Measurements on PdBe5 (phase not stated) find a density of 4.67 g/cm³ (X-ray density). We ran r2SCAN meta-GGA on PdBe5 (P63mc) and found that its mass density is 4.72 g/cc, its crystal binding energy relative to isolated atoms is 4.15 eV per atom and its N(EF) is 0.047 per eV per atom.

When NaSnAs (P63mc) is calculated with r2SCAN meta-GGA, the net magnetization is 0.00 μB per atom.

We ran r2SCAN meta-GGA on BaY2Si3O10 (P4/mmm) (remark: without LO-TO splitting) and found that its highest-frequency Γ mode without LO–TO splitting is 1044 cm⁻¹.

We ran r2SCAN meta-GGA on K4ZrTe3Se (Pnma) and found that its computed band-gap energy is 2.57 eV.